{"compound": "Cu3ZnS3Cl", "space_group": "R3m", "method": "r²SCAN", "shear modulus [GPa]": 17, "Young's modulus [GPa]": 46}
{"compound": "indium aluminum selenide InAlSe3", "space_group": "R3m", "method": "r2SCAN+rVV10", "density [g/cm³]": 4.96, "energy above competing phases [meV/atom]": 28, "cohesive energy [eV/atom]": 3.72}
{"compound": "BeTe", "space_group": "P63mc", "method": "r²SCAN", "lattice thermal conductivity along a at 300 K by the Boltzmann equation in r2SCAN [W/(m K)]": 58.96, "lattice thermal conductivity along b at 300 K by the Boltzmann equation in r2SCAN [W/(m K)]": 58.96, "lattice thermal conductivity along c at 300 K by the Boltzmann equation in r2SCAN [W/(m K)]": 37.00, "free path beyond which half of the heat is carried at 300 K by the Boltzmann equation in r2SCAN [nm]": 139.3, "mean lattice thermal conductivity with one isotope of each element at 300 K by the Boltzmann equation in r2SCAN [W/(m K)]": 96.42, "share of the heat-carrying phonons' scattering that is by four-phonon collisions at 300 K by the Boltzmann equation in r2SCAN [%]": 9.6}
{"compound": "CaThNb2O8", "space_group": "C2", "method": "r²SCAN", "share of the positive part of the expansion at 300 K that modes with a negative Grüneisen parameter cancel, by r2SCAN [%]": 0.00, "lowest thermal expansion in any direction at 300 K by r2SCAN [10⁻⁶/K]": -22.9, "highest thermal expansion in any direction at 300 K by r2SCAN [10⁻⁶/K]": 45.5, "spread of the thermal expansion among the three axes at 300 K by r2SCAN [10⁻⁶/K]": 68.3, "thermal expansion along the least expanding axis at 300 K by r2SCAN [10⁻⁶/K]": -22.9}
{"compound": "Na8Pd4TeS7", "space_group": "Pm", "method": "rev-vdW-DF2", "formation energy [eV per atom]": -0.85}
{"compound": "TlNbI3Br2Cl", "space_group": "P1", "method": "r2SCAN+rVV10", "volume [Å³ per atom]": 35.7}
{"compound": "TaV2PO10", "space_group": "P4/n", "system": "temperature: 300", "method": "Boltzmann equation in PET-MAD, on a structure that the potential relaxed and DFT didn't", "share of the lattice thermal conductivity that is tunnelling between modes at 300 K by the Boltzmann equation in a learned potential [%]": 9.69, "share of the heat-carrying phonons' scattering that is by four-phonon collisions at 300 K by the Boltzmann equation in a learned potential [%]": 9.7, "free path beyond which half of the heat is carried at 300 K by the Boltzmann equation in a learned potential [nm]": 21.3, "lattice thermal conductivity along a at 300 K by the Boltzmann equation in a learned potential [W/(m K)]": 6.29, "lattice thermal conductivity along b at 300 K by the Boltzmann equation in a learned potential [W/(m K)]": 6.29, "lattice thermal conductivity along c at 300 K by the Boltzmann equation in a learned potential [W/(m K)]": 1.99}
{"compound": "rhombohedral GeTe", "system": "temperature: 300", "method": "r2SCAN+rVV10", "lattice thermal conductivity in its best direction at 300 K by the Boltzmann equation in r2SCAN [W/(m K)]": 4.58, "mean lattice thermal conductivity with one isotope of each element at 300 K by the Boltzmann equation in r2SCAN [W/(m K)]": 4.06, "share of the heat-carrying phonons' scattering that is by four-phonon collisions at 300 K by the Boltzmann equation in r2SCAN [%]": 15.0, "free path beyond which half of the heat is carried at 300 K by the Boltzmann equation in r2SCAN [nm]": 13.6, "lattice thermal conductivity along a at 300 K by the Boltzmann equation in r2SCAN [W/(m K)]": 4.58, "lattice thermal conductivity along b at 300 K by the Boltzmann equation in r2SCAN [W/(m K)]": 4.58, "measured": "thermal conductivity 8 W/(m K) (300 K)"}
{"compound": "gallium chromium fluoride GaCrF6", "space_group": "P312", "system": "temperature: 300", "method": "Boltzmann equation in PET-OMat, on a structure that the potential relaxed and DFT didn't", "mean lattice thermal conductivity at 300 K by the Boltzmann equation in a learned potential [W/(m K)]": 11.33, "lattice thermal conductivity in its best direction at 300 K by the Boltzmann equation in a learned potential [W/(m K)]": 14.88, "lattice thermal conductivity in its worst direction at 300 K by the Boltzmann equation in a learned potential [W/(m K)]": 9.56, "ratio of the best direction's lattice thermal conductivity to the worst's at 300 K by the Boltzmann equation in a learned potential": 1.56, "mean lattice thermal conductivity with one isotope of each element at 300 K by the Boltzmann equation in a learned potential [W/(m K)]": 11.37, "mean width of the phonons, as a share of their frequency, at 300 K by the Boltzmann equation in a learned potential [%]": 1.55}
{"compound": "TlPb6BiNiSi6O21", "space_group": "P-1", "method": "HSE06", "calculated band gap [eV]": 4.06}
{"compound": "iridium silicide Ir4Si5", "space_group": "P2_1/m", "method": "r2SCAN, from the optical spectrum", "plasma energy of the free electrons [eV]": 3.53}
{"compound": "half-Heusler HfPdSn", "system": "gap: G0W0, wavelength: 365, period: 100, width: 30, height: 150", "method": "r2SCAN with the gap of G0W0@r2SCAN, with independent particles", "film's refractive index n at 365 nm": 3.85, "film's extinction coefficient k at 365 nm": 3.08}
{"compound": "GaTiSbO6", "space_group": "P4_2nm", "system": "temperature: 300", "method": "r2SCAN+U", "lattice thermal conductivity in its best direction at 300 K by the Boltzmann equation in r2SCAN+U [W/(m K)]": 16.49, "mean lattice thermal conductivity with one isotope of each element at 300 K by the Boltzmann equation in r2SCAN+U [W/(m K)]": 14.98, "share of the heat-carrying phonons' scattering that is by four-phonon collisions at 300 K by the Boltzmann equation in r2SCAN+U [%]": 3.4, "free path beyond which half of the heat is carried at 300 K by the Boltzmann equation in r2SCAN+U [nm]": 55.5, "lattice thermal conductivity along a at 300 K by the Boltzmann equation in r2SCAN+U [W/(m K)]": 13.98, "lattice thermal conductivity along b at 300 K by the Boltzmann equation in r2SCAN+U [W/(m K)]": 13.98}
{"compound": "ZnAlON", "space_group": "R3m", "system": "temperature: 300, grain: 2", "method": "r²SCAN", "lattice thermal conductivity along c at 300 K by the Boltzmann equation in r2SCAN [W/(m K)]": 42.45}
{"compound": "copper gold tantalum telluride Cu3Au3Ta2Te8", "space_group": "R3m", "method": "r2SCAN+rVV10", "magnetic moment [μB per atom]": 0.00}
{"compound": "Rb2BaCu", "space_group": "P-3m1", "system": "spin-orbit: if heavy", "method": "anisotropic Eliashberg theory in r2SCAN", "superconducting temperature by anisotropic Eliashberg theory in r2SCAN, with any correction for spin-orbit coupling [K]": 0.0}
{"compound": "BP7O10N6", "space_group": "P1", "method": "GW (G0W0@r2SCAN)", "calculated band gap [eV]": 8.66}
{"compound": "NaSr2Y2AsS4", "space_group": "C2/m", "method": "r²SCAN", "shear modulus [GPa]": 38, "Young's modulus [GPa]": 94}
{"compound": "hexagonal Mn3Ge", "method": "r2SCAN, by a search for non-collinear orders", "net moment with spins free to turn [μB per formula unit]": 0.00}
{"compound": "hafnium tin sulfide HfSnS3", "space_group": "Pnma", "system": "(001) surface plane", "method": "r2SCAN+rVV10", "ionization energy [eV]": 5.70}
{"compound": "Ti3O3N2", "space_group": "Cmcm", "method": "r2SCAN with independent particles and G0W0's gap", "Abbe number": 11.4, "spread of the onset of absorption between polarisations [eV]": 0.57, "electronic permittivity by independent particles": 6.77, "limiting solar efficiency of a film 500 nm thick [%]": 4.7, "absorption coefficient at 589 nm [per μm]": 0.00}
{"compound": "BiSb", "space_group": "Pmma", "method": "r2SCAN+rVV10", "volume [Å³ per atom]": 33.1}
{"compound": "protactinium osmium boride PaOs3B", "space_group": "P6_3/mmc", "system": "(10-11) surface plane", "method": "r2SCAN+rVV10", "surface energy [J/m²]": 3.03}
{"compound": "copper indium chromium oxide Cu3In2CrO6", "space_group": "P6_3/mcm", "method": "r2SCAN+U", "density [g/cm³]": 6.15, "energy above competing phases [meV/atom]": 24}